First-principles data

In the lab, LiAlO2 (I41/amd) shows a density of 3.51 g/cm³ (δ) and a = 3.887, c = 8.3 Å (δ). DFT (PBEsol) predicts that delta-lithium metaaluminate has a ρ of 3.500 g/cc, an average nearest-neighbor distance of 1.900 Å, a unit-cell parameter a of 3.877 Å, a c-axis lattice parameter of 8.320 Å and an average of the 6 shortest interatomic distances from the Al site of 1.927 Å.